DFT results

transition-state theory on r²SCAN+rVV10 predicts that the reaction O-[C4H12NSi]* + Hf(MeCp)2Me(OMe) → O-Hf(MeCp)2(OMe)* + [C4H12NSi]Me (Hf(MeCp)2Me(OMe) = methoxo(methyl)bis(methylcyclopentadienyl)hafnium) at a full inhibitor layer of bis(dimethylamino)dimethylsilane (bound by SiMe2(NMe2)2 + H* → SiC4H12N* + C2H7N; 2.1 per nm²), less one molecule per cell, on amorphous SiO2 with 4.1×10¹⁴ OH/cm² (1.45 nm² cell, gas at 10 Pa) (remark: not checked against measurements; a higher saddle may lie on the way; from a constrained structure, not a true saddle; one patch of a glass that a learned potential made; the reference layer relaxed to a lower form; the slab has a lower form; with estimated vibrations) has a base-10 logarithm of the Arrhenius A factor for reaction from the adsorbed precursor state in s⁻¹ at 250 °C of 11.2 and a lg(k/s⁻¹) for the reaction starting from the adsorbed state, 250 °C of -17.4.
ωB97M-V/C-PCM//B3LYP-D4 gives Si–O bond cleavage in the silicon oxynitride cluster model Si(OSiH3)2(NH2)-OSiH3 by HF2⁻ in aqueous solution (3 further explicit waters, etchant at 1 mol/L, associative path) (remark: this method missed its lab check; the change with temperature is unreliable; probably overstates the barrier, as another protonated group would leave first) a log10 of the Eyring rate constant per bond (s⁻¹) at 80 °C and 1 M etchant of 1.8.
r²SCAN with semicore states gives a Zn atom (bonded to 4 O at 1.92 to 2.12 Å) (the lower in coupling of 2 such) in amorphous In-Zn oxide (In:Zn = 1:5) (defect-free, quenched sample 1) (remark: such values missed their lab check; a learned potential made the glass; the sign means little, as η is near 1) a QCC C_Q for Zn-67 of -19.9 MHz.
r²SCAN + Boltzmann transport with a constant relaxation time predicts that AuLa [Cmcm] (r2SCAN structure, axes a < c < b) (remark: this method missed its lab check on Hall coefficients for a constant mean free path; the mean Hall coefficient's sign depends on the scattering that is assumed) has an ordinary RH at 295 K (H ∥ a, low-field limit, negative if electron-like) of -2.03 ×10⁻¹⁰ m³/C, an ordinary Hall effect (OHE) coefficient in a weak b-axis magnetic field at 295 K (negative for electrons) of -2.37 ×10⁻¹⁰ m³/C, a low-field ordinary Hall coeff. (295 K, B ∥ c, n-type negative) of -1.70 ×10⁻¹⁰ m³/C and a 295 K ordinary Hall coeff. (low field, avg. over directions, − for electrons, + for holes) of -2.03 ×10⁻¹⁰ m³/C.